DFT results

compound  system  functional  remark  result
gas-phase reaction Ga(NMe2)(OH)2 → Ga(OH)2 + NMe2  -  a collision-limit estimate on r2SCAN-D4//PBE0-D3(BJ)  not checked against measurements  log10 of an upper bound on the high-pressure rate constant in s⁻¹ (200 °C) -11.0; log10 of an upper bound on the high-pressure rate constant in s⁻¹ (300 °C) -5.8; log10 of an upper bound on the high-pressure rate constant in s⁻¹ (400 °C) -2.1
the gas-phase reaction W(iPr)Cl5 → WCl5 + iPr  -  a collision-limit estimate on ωB97M-V//PBE0-D3(BJ)  not checked against measurements; spin-orbit coupling is treated only roughly  log10 of an upper bound on the high-pressure rate constant in s⁻¹ (200 °C) 12.6
gas-phase reaction [GaHCl2]2 → 2 GaHCl2  -  a collision-limit estimate on CCSD(T)//PBE0-D3(BJ)  not checked against measurements  log10 of an upper bound on the high-pressure rate constant in s⁻¹ (200 °C) 7.6; log10 of an upper bound on the high-pressure rate constant in s⁻¹ (300 °C) 9.5; log10 of an upper bound on the high-pressure rate constant in s⁻¹ (400 °C) 10.8
the gas-phase reaction Ag(hfac)(N2) → Ag(hfac) + N2  hfac: hexafluoroacetylacetonato  a collision-limit estimate on ωB97M(2)//PBE0-D3(BJ)  not checked against measurements; at the collision or kT/h limit  log10 of an upper bound on the high-pressure rate constant in s⁻¹ (400 °C) 13.1
gas-phase reaction Zr(SiH3)(OMe)3 → Zr(SiH3)(OMe)2 + OMe  -  a collision-limit estimate on CCSD(T)//PBE0-D3(BJ)  not checked against measurements  log10 of an upper bound on the high-pressure rate constant in s⁻¹ (200 °C) -36.7; log10 of an upper bound on the high-pressure rate constant in s⁻¹ (300 °C) -27.0; log10 of an upper bound on the high-pressure rate constant in s⁻¹ (400 °C) -20.1
gas-phase reaction AsH2(NEtMe) → AsH2 + NEtMe  -  a collision-limit estimate on r2SCAN-D4//PBE0-D3(BJ)  not checked against measurements  log10 of an upper bound on the high-pressure rate constant in s⁻¹ (200 °C) -2.6; log10 of an upper bound on the high-pressure rate constant in s⁻¹ (300 °C) 1.1; log10 of an upper bound on the high-pressure rate constant in s⁻¹ (400 °C) 3.7
gas-phase reaction Ru(CO)4(PH3) → Ru(CO)3(PH3) + CO  -  a collision-limit estimate on PBE0-D3(BJ)  not checked against measurements  log10 of an upper bound on the high-pressure rate constant in s⁻¹ (200 °C) 1.8; log10 of an upper bound on the high-pressure rate constant in s⁻¹ (300 °C) 4.6; log10 of an upper bound on the high-pressure rate constant in s⁻¹ (400 °C) 6.6
gas-phase reaction ZnMe(NHMe) → ZnMe + NHMe  -  a collision-limit estimate on PBE0-D3(BJ)  not checked against measurements  log10 of an upper bound on the high-pressure rate constant in s⁻¹ (200 °C) -15.6; log10 of an upper bound on the high-pressure rate constant in s⁻¹ (300 °C) -9.8; log10 of an upper bound on the high-pressure rate constant in s⁻¹ (400 °C) -5.7
the gas-phase reaction Hf(NHMe)(OMe)3 → Hf(OMe)3 + NHMe  -  a collision-limit estimate on CCSD(T)//PBE0-D3(BJ)  not checked against measurements  log10 of an upper bound on the high-pressure rate constant in s⁻¹ (200 °C) -23.5; log10 of an upper bound on the high-pressure rate constant in s⁻¹ (300 °C) -15.8; log10 of an upper bound on the high-pressure rate constant in s⁻¹ (400 °C) -10.4
gas-phase reaction SiF3(NiPr2) → SiF3 + NiPr2  -  a collision-limit estimate on ωB97M-V//PBE0-D3(BJ)  not checked against measurements  log10 of an upper bound on the high-pressure rate constant in s⁻¹ (200 °C) -29.3; log10 of an upper bound on the high-pressure rate constant in s⁻¹ (300 °C) -20.7; log10 of an upper bound on the high-pressure rate constant in s⁻¹ (400 °C) -14.7
gas-phase reaction Ta(SiCl3)Cl4 → TaCl4 + SiCl3  -  a collision-limit estimate on ωB97M(2)//PBE0-D3(BJ)  not checked against measurements  log10 of an upper bound on the high-pressure rate constant in s⁻¹ (200 °C) -2.3; log10 of an upper bound on the high-pressure rate constant in s⁻¹ (300 °C) 1.5; log10 of an upper bound on the high-pressure rate constant in s⁻¹ (400 °C) 4.2
gas-phase reaction AlMe2(iBu) → AlMe2 + iBu  -  a collision-limit estimate on CCSD(T)//PBE0-D3(BJ)  not checked against measurements  log10 of an upper bound on the high-pressure rate constant in s⁻¹ (200 °C) -17.0; log10 of an upper bound on the high-pressure rate constant in s⁻¹ (300 °C) -10.6; log10 of an upper bound on the high-pressure rate constant in s⁻¹ (400 °C) -6.1
the gas-phase reaction NiCl2(PH3) → NiCl2 + PH3  -  a collision-limit estimate on ωB97M(2)//PBE0-D3(BJ)  not checked against measurements; a ground state's spin is unsure  log10 of an upper bound on the high-pressure rate constant in s⁻¹ (200 °C) 6.2; log10 of an upper bound on the high-pressure rate constant in s⁻¹ (300 °C) 7.9; log10 of an upper bound on the high-pressure rate constant in s⁻¹ (400 °C) 9.0
gas-phase reaction WCp(CO)2(NO) → WCp(CO)2 + NO  -  a collision-limit estimate on CCSD(T)//PBE0-D3(BJ)  not checked against measurements; a ground state's spin is unsure  log10 of an upper bound on the high-pressure rate constant in s⁻¹ (200 °C) -25.0; log10 of an upper bound on the high-pressure rate constant in s⁻¹ (300 °C) -17.2; log10 of an upper bound on the high-pressure rate constant in s⁻¹ (400 °C) -11.7
gas-phase reaction WO(OiPr)4 → WO(OiPr)3 + OiPr  -  a collision-limit estimate on r2SCAN-D4//PBE0-D3(BJ)  not checked against measurements  log10 of an upper bound on the high-pressure rate constant in s⁻¹ (200 °C) -20.4; log10 of an upper bound on the high-pressure rate constant in s⁻¹ (300 °C) -13.2; log10 of an upper bound on the high-pressure rate constant in s⁻¹ (400 °C) -8.1
gas-phase reaction Cu(nacnac)2 → Cu(nacnac) + nacnac  nacnac: N,N'-dimethyl-2,4-pentanediiminato  a collision-limit estimate on ωB97M-V//PBE0-D3(BJ)  not checked against measurements  log10 of an upper bound on the high-pressure rate constant in s⁻¹ (200 °C) -6.5; log10 of an upper bound on the high-pressure rate constant in s⁻¹ (300 °C) -1.6; log10 of an upper bound on the high-pressure rate constant in s⁻¹ (400 °C) 1.8
gas-phase reaction GaEt3(OH2) → GaEt3 + H2O  -  a collision-limit estimate on ωB97M-V//PBE0-D3(BJ)  not checked against measurements  log10 of an upper bound on the high-pressure rate constant in s⁻¹ (200 °C) 12.6
gas-phase reaction Ti(OMe)3(OSiMe3) → Ti(OMe)3 + OSiMe3  -  a collision-limit estimate on r2SCAN-D4//PBE0-D3(BJ)  not checked against measurements  log10 of an upper bound on the high-pressure rate constant in s⁻¹ (200 °C) -31.1; log10 of an upper bound on the high-pressure rate constant in s⁻¹ (300 °C) -22.0; log10 of an upper bound on the high-pressure rate constant in s⁻¹ (400 °C) -15.5
gas-phase reaction Bi(nPr)3 → Bi(nPr)2 + nPr  -  a collision-limit estimate on PBE0-D3(BJ)  not checked against measurements  log10 of an upper bound on the high-pressure rate constant in s⁻¹ (200 °C) -1.0; log10 of an upper bound on the high-pressure rate constant in s⁻¹ (300 °C) 2.8; log10 of an upper bound on the high-pressure rate constant in s⁻¹ (400 °C) 5.5
gas-phase reaction CrO3 → CrO2 + O  -  a collision-limit estimate on ωB97M(2)//PBE0-D3(BJ)  not checked against measurements; far from the other functionals  log10 of an upper bound on the high-pressure rate constant in s⁻¹ (200 °C) -40.8; log10 of an upper bound on the high-pressure rate constant in s⁻¹ (300 °C) -30.6; log10 of an upper bound on the high-pressure rate constant in s⁻¹ (400 °C) -23.4
gas-phase reaction [ZnF2]2 → 2 ZnF2  -  a collision-limit estimate on ωB97M(2)//PBE0-D3(BJ)  not checked against measurements  log10 of an upper bound on the high-pressure rate constant in s⁻¹ (200 °C) 2.7; log10 of an upper bound on the high-pressure rate constant in s⁻¹ (300 °C) 5.1; log10 of an upper bound on the high-pressure rate constant in s⁻¹ (400 °C) 6.8
the gas-phase reaction BiH2I → BiH2 + I  -  a collision-limit estimate on PBE0-D3(BJ)  not checked against measurements  log10 of an upper bound on the high-pressure rate constant in s⁻¹ (200 °C) -6.4; log10 of an upper bound on the high-pressure rate constant in s⁻¹ (300 °C) -2.5; log10 of an upper bound on the high-pressure rate constant in s⁻¹ (400 °C) 0.1
gas-phase reaction SrF2 → SrF + F  -  a collision-limit estimate on CCSD(T)//PBE0-D3(BJ)  not checked against measurements  log10 of an upper bound on the high-pressure rate constant in s⁻¹ (200 °C) -46.6; log10 of an upper bound on the high-pressure rate constant in s⁻¹ (300 °C) -35.7; log10 of an upper bound on the high-pressure rate constant in s⁻¹ (400 °C) -28.0
gas-phase reaction WCl(NH2)5 → WCl(NH2)4 + NH2  -  a collision-limit estimate on PBE0-D3(BJ)  not checked against measurements  log10 of an upper bound on the high-pressure rate constant in s⁻¹ (200 °C) -1.7; log10 of an upper bound on the high-pressure rate constant in s⁻¹ (300 °C) 2.0; log10 of an upper bound on the high-pressure rate constant in s⁻¹ (400 °C) 4.6